Computed values

Within PW91, the (010) surface of In2Ga (Fmmm) (9.5 Å film) is found to have an E_vac − EF of 3.8 eV.
Within PBEsol0, the (0001) surface plane of MoPb2 (P6_222, no. 180) (7.6 Å thick layer) is found to have an E_vac − EF of 4.3 eV.
Within r²SCAN, the (10-10) surface plane of GaGdMg (P-62m, no. 189) (18.8 Å thick layer) is found to have an E_vac − EF of 3.2 eV.
Within GGA-PBE, the (110) surface plane of half-Heusler FeSbV (10.2 Å thick layer) (remark: doubtful) is found to have an E_vac − EF of 4.2 eV.
Within HSE, a thin (10-10)-oriented layer of CaLi2 (approximately 11 Å thick, with Ba on the outermost Ca sites) (remark: doubtful: this k-mesh is coarse for a metal) is found to have an E_vac − EF of 2.3 eV.
Within r²SCAN, the (001) surface plane of C3Ti2V (Immm, no. 71) (18.0 Å thick layer) is found to have an E_vac − EF of 3.5 eV.
A thin (10-10)-oriented layer of TaN (tantalum nitride) (approximately 8 Å thick, with W on the outermost Ta sites) was studied in HSE (remark: doubtful: this k-mesh is coarse for a metal), where its E_vac − EF equals 4.6 eV.
The (110) surface of B2 CoGa (Pm-3m) (8.1 Å film) was studied in GGA-PBE, where its E_vac − EF equals 4.8 eV.
Within revPBE, the (010) surface plane of AlAsTi (Fdd2, no. 43) (4.4 Å thick layer) is found to have an E_vac − EF of 3.8 eV.
A thin (001)-oriented layer of NiGe (nickel germanide) (≈9-Å-thick layer) was studied in GGA-PBEsol, where its E_vac − EF equals 4.6 eV.
The (311) surface plane of Al (aluminum) (8.5 Å thick layer) was studied in WC, where its E_vac − EF equals 4.2 eV. When Al (Fm-3m) is measured, the work function is 4.28 eV (clean metal electrode).
Within GGA-PBE, the (010) surface plane of Ge2NbSi2W (Amm2, no. 38) (4.7 Å thick layer) is found to have an E_vac − EF of 4.4 eV.